Computed values

Cd4S3Se [Cm]; HSE06@PBE; computed energy band gap 1.72 eV
ordered PbSe$_{0.5}$Te$_{0.5}$, nanosheet; rev-vdW-DF2; ionisation energy 4.60 eV
orthorhombic ordered Sc$_{0.75}$In$_{0.25}$N [Pmmm]; PBEsol; computed minimum direct band gap 0.686 eV
WTaS3Se [Pm]; LDA; electronic DOS in a window of about ±0.4 eV centered on the Fermi energy 0.426 states/eV per atom